compound; case; theory; remark; harmonic vibrational frequency (intensity-weighted average) [cm^-1]
α-cristobalite SiO2(101) slab bearing 4.9 single silanols (≡Si-OH) per square nanometer of surface; "band of the bend of OH bonded to Si (mixed with the Si-O stretch of OH bonded to Si; motion of the slab's own bonds; the 3rd highest in wavenumber of 3 such; 3 modes per cell) at the reacting site after the step O-H* + RuCpEt(CO)2 → O-Ru(C5H5)(CO)2* + C2H6, slab model with a cell area of 1.6 nm²"; DFT-PBEsol; "such values missed their lab check in r2SCAN+rVV10; the product may have lower forms"; 882